Calculated properties

BaAu3Si in P4/nmm
functional: r²SCAN+rVV10
electronic DOS in a window of about ±0.2 eV centered on the Fermi energy: 0.480 states/eV per atom

Ti2TaC in P6_3/mmc
functional: HSE06
electronic DOS in a window of about ±0.2 eV centered on the Fermi energy: 0.645 states/eV per atom

Zr3PbO in Cmcm
functional: LDA
electronic DOS in a window of about ±0.2 eV centered on the Fermi energy: 0.752 states/eV per atom

lanthanum monobismuthide in P4/mmm, 1.5 GPa
functional: SCAN
electronic DOS in a window of about ±0.2 eV centered on the Fermi energy: 0.387 states/eV per atom

CrMnCu6 in P4/mmm
functional: GAM
remark: not the ground state
electronic DOS in a window of about ±0.2 eV centered on the Fermi energy: 0.414 states/eV per atom
spin polarization near the Fermi level: -47.22 %
maximum spin magnetic moment on a single atom: 3.932 μB

La3LuBiSb3 in Amm2, (001) plane strained biaxially by +1.5%
functional: BEEF-vdW
electronic DOS in a window of about ±0.2 eV centered on the Fermi energy: 0.118 states/eV per atom

MoCo4Al5 in P4/mmm
functional: PBEsol
electronic DOS in a window of about ±0.2 eV centered on the Fermi energy: 0.644 states/eV per atom

LuScNi2Ga4 in Amm2
functional: r²SCAN
electronic DOS in a window of about ±0.2 eV centered on the Fermi energy: 0.347 states/eV per atom